Crystal & Symmetry & System & Functional & Remark & Result \\
\hline
Ta at the (10-12)[1-210] symmetric tilt grain boundary in hcp Ru & - & substituting for Ru, 2.92 solute atoms per nm² & LAK + Landauer transport & the same calculation in r2SCAN missed its lab check on pure metals' clean boundaries; may not be converged & solute contribution to the specific grain boundary resistance -0.006 fΩ m²; RA product 0.544 fΩ m²; average electron reflection coefficient 48.7 %; areal Landauer conductance 0.8952 ×10¹⁵ S/m² \\
CdS & P63mc & I3 (T2) stacking fault on (0001) & LDA on r2SCAN geometries & not checked against measurements & fault energy per unit area 4.4 mJ/m² \\
wz-ZnO with 4.17% of the O sites vacant and no compensating defects & - & zero stress, Zn$_{48}$O$_{46}$ supercell, homogeneous polarization switching via the layered hexagonal phase & HSE06 on r2SCAN+rVV10 geometries & - & calculated bandgap energy (at the transition state) 2.38 eV \\
the gas-phase reaction GaCpMe2 → GaMe2 + Cp & - & - & ωB97M(2)//PBE0-D3(BJ) & not checked against measurements & bond dissociation enthalpy at 298 K 299.0 kJ mol⁻¹ \\